Calculated properties

monoclinic Cr₇Fe₃O₁₆ (Pm, No. 6) | r2SCAN+U | magnetic moment per atom: 0.2 μB per atom
hexagonal Os₃W₇B₂C₆ (P-6m2, No. 187) | r²SCAN | magnetic moment per atom: 0.0 μB per atom
BaCu2O2 (I41/amd) | r²SCAN | magnetic moment per atom: 0.0 μB per atom
tetragonal GaCuLi₂P₂ (P-4m2, No. 115) | r2SCAN+rVV10 | magnetic moment per atom: 0.0 μB per atom
cubic cesium hexachlororhenate (Fm-3m, No. 225) | r²SCAN | magnetic moment per atom: 0.0 μB per atom
orthorhombic CrVB₃ (Cmcm, No. 63) | GGA-PBE | magnetic moment per atom: 0.0 μB per atom
kiddcreekite (WSnCu₆S₈) | r²SCAN | magnetic moment per atom: 0.0 μB per atom
antiperovskite Mn3PdN (Pm-3m) | GGA-PBE | magnetic moment per atom: 0.0 μB per atom
rhombohedral CaTlI₃ (R3c, No. 161) | GGA-PBE | magnetic moment per atom: 0.0 μB per atom
orthorhombic KH₂SCl (Pmma, No. 51) | r2SCAN+rVV10 | magnetic moment per atom: 0.0 μB per atom
rhombohedral Cu₄Co (R-3m, No. 166) | r²SCAN | magnetic moment per atom: 0.4 μB per atom
tetragonal Mg₃Li₂K₂H₁₀ (I4/mmm, No. 139) | r²SCAN | magnetic moment per atom: 0.0 μB per atom